Simulation summary

cobalt phosphoselenide in Pmn2_1 by revTPSS (remark: doubtful: it includes the strain energy of another functional's geometry) => formation energy -0.45 eV/atom
FH2RbSr in P4/mmm by DFT (LDA) => formation energy -1.48 eV/atom
InScTi2Ag2 in I4mm by DFT-HSE06 => formation energy -0.12 eV/atom
GeP4PbZn2 in I-4 by DFT (LDA) => formation energy -0.12 eV/atom
WOCl3 in Cmcm by rVV10 => formation energy -1.31 eV/atom [observed: WOCl3 (phase not stated): formation enthalpy = -694.1 kJ/mol (single crystal)]
HfMnPtTi in P4mm by PET-OMat-S (machine-learned potential) => formation energy -0.64 eV/atom
Al4Cu5Hf in P4/mmm by DFT-HSE06 => formation energy -0.18 eV/atom
Ag2CaO4 in I4_1/a by DFT-r2SCAN => formation energy -1.11 eV/atom
FeRh10Ru in C2/m by PET-OMat-S (machine-learned potential) (remark: not the ground state) => formation energy -0.01 eV/atom
Ti2VB2 in P4/mbm by DFT-HSE06 => formation energy -0.70 eV/atom
ordered Sr0.5Ca0.5PdO3 in Amm2 by DFT (LDA) => formation energy -1.88 eV/atom
IrSr2Zn in R3m by r2SCAN+rVV10+SOC => formation energy -0.28 eV/atom